Simulation summary

Ag₅Se in P6̄2m, S on the Se site, 1/6 substitution
functional: DFT-HSE06
DOS within ~0.4 eV of EF: 0.176 states/eV per atom

Sr₃In₂Sn₂ in Immm
functional: EV93
DOS within ~0.4 eV of EF: 0.351 states/eV per atom

TaW₃S₇Te in P3m1, Se on the S site (site 3 of 7), 1/28 substitution
functional: rVV10
DOS within ~0.4 eV of EF: 0.233 states/eV per atom

Nb5Se4 in I4/m, Au substituting for Nb (12-fold site), 1 in 15
functional: DFT-HSE06
DOS within ~0.4 eV of EF: 0.399 states/eV per atom

Ca2AgCu4As3 in P-4m2, neutral Cu-on-As antisite (4-fold site), 30-atom cell
functional: DFT-PBEsol
DOS within ~0.4 eV of EF: 0.315 states/eV per atom

WPd₂Pt in Fmmm
functional: SOGGA
DOS within ~0.4 eV of EF: 0.581 states/eV per atom
formation energy referenced to the I4/mmm phases of WPd₃ and WPt₃: -15.90 meV per atom

Mo₂IrRh in Pmm2, neutral Rh-site vacancy, 32-atom simulation cell
functional: DFT-r2SCAN
DOS within ~0.4 eV of EF: 0.774 states/eV per atom

δ-AuSn in P63/mmc, Y substituting for Sn, 25% Y
functional: mBEEF
DOS within ~0.4 eV of EF: 0.414 states/eV per atom